Simulation summary

We ran r2SCAN on Sc substituting for Sr (14-fold site) in Ba2Sr3InGa5 (P-6m2) (1 in 12) and found that its lattice parameter along the a axis is 5.855 Å, its c is 10.74 Å, its mean distance between the dopant and its 14 nearest neighbours is 3.368 Å and its ΔV/V (per-atom volumes) is -1.751 %. When gallium at the silicon position in Cu2MgS4Si (No. 31) (1 out of 4) is calculated with r2SCAN, the lattice parameter along the a axis is 7.530 Å, the cell length b is 6.457 Å, the c is 6.201 Å, the mean distance between the dopant and its 4 nearest neighbours is 2.269 Å and the ΔV/V (per-atom volumes) is 1.131 %. We ran r2SCAN on P substituting for As (site 1 of 6) in InGaAl4As6 (P3m1) (1 in 24) and found that its lattice parameter along the a axis is 4.045 Å, its c is 20.01 Å, its mean distance between the dopant and its 4 nearest neighbours is 2.413 Å and its ΔV/V (per-atom volumes) is -0.457 %. We ran r2SCAN on iridium at the cobalt position in CoNbTa (No. 69) (1 out of 12) and found that its lattice parameter along the a axis is 5.002 Å, its cell length b is 8.524 Å, its c is 8.742 Å, its mean distance between the dopant and its 10 nearest neighbours is 2.649 Å and its ΔV/V (per-atom volumes) is 1.169 %.